* Hf4TaW3Si4 [I-42m]: PBEsol (remark: doubtful: the cell and its end members may not have kept one structure) formation energy referenced to the P4/nmm phases of HfTaSi and HfWSi -14.95 meV per atom
* FePdNi4 [F-43m]: MACE-MPA-0 (machine-learned potential) incompressibility 196 GPa
* Sc4TiVNi6 [C2/m], pressure: 15 GPa: r²SCAN cell length a 8.219 angstrom, b-axis length 5.913 angstrom, cell length c 6.922 angstrom, density ρ 6.521 g/cm^3, average nearest-neighbour interatomic distance 2.434 angstrom, minimum first-shell distance around Ti 2.381 angstrom
* ZrPt2S6 [C2/m]: r2SCAN+D3(BJ) Zr-site bond length averaged over the 6 nearest neighbours 2.556 angstrom
* CaLuS2 [P4/mmm]: r²SCAN density ρ 5.590 g/cm^3, average nearest-neighbour interatomic distance 2.747 angstrom, cell length a 3.885 angstrom, cell length c 5.494 angstrom, Lu-site bond length averaged over the 6 nearest neighbours 2.747 angstrom
* ordered Ba0.5Ca0.5CuP [P-3m1]: PET-MAD-S 1.6 (machine-learned potential) incompressibility 68 GPa
* ScNbGe [P4/nmm]: r²SCAN electronic density of states near the Fermi level (within about 0.2 eV) 0.957 states/eV per atom, orientationally averaged unscreened plasma frequency 3.525 eV, ab-plane unscreened plasma frequency 3.579 eV, ωp ∥ c 3.413 eV, orientation-averaged ρλ product 11.82 10⁻¹⁶ Ω m², resistivity–mean free path product in the basal plane 12.48 10⁻¹⁶ Ω m²
* SrAlF6 [Fm-3m], under biaxial strain of +1.2% in the (001) plane: r2SCAN+D3(BJ) electronic density of states near the Fermi level (within about 0.2 eV) 1.704 states/eV per atom
* SrRhGe2Si [I4mm]: N12 electronic density of states near the Fermi level (within about 0.2 eV) 0.358 states/eV per atom
* IrSbP [P21/c]: r²SCAN minimum first-shell distance around P 2.353 angstrom, maximum first-shell bond length around phosphorus 2.556 angstrom
* Rb3YCl6 [R-3], with the lattice vectors of Rb3YBr6: PET-MAD-S 1.6 (machine-learned potential) lowest optical phonon frequency at Γ (imaginary shown as negative) 49.33 cm^-1
* Ba3V2O8 [R-3m], at 4 GPa: PBEsol calculated minimum direct band gap 3.986 eV [experimental value: Ba3V2O8 (rhombohedral, R-3m) at ambient pressure: optical gap 4.0 eV (fundamental absorption boundary, optical absorption)]
* MgZrAg [P63/mmc]: r²SCAN out-of-plane (c-axis) ρλ product 8.599 10⁻¹⁶ Ω m²
* LiAl3 [Cmmm], with the lattice vectors of ZnAl3: r²SCAN average nearest-neighbour interatomic distance 2.794 angstrom, Li-site bond length averaged over the 12 nearest neighbours 2.807 angstrom
* Mg2Pt3Si [R-3m]: revTPSS (remark: doubtful: it includes the strain energy of another functional's geometry) E_form -0.80 eV atom⁻¹
* 2-manganese tetraphosphide, under biaxial strain of +2% in the (010) plane: MACE-MPA-0+D3(BJ) (machine-learned potential) (remark: without LO-TO splitting) top zone-centre optical mode 454 cm^-1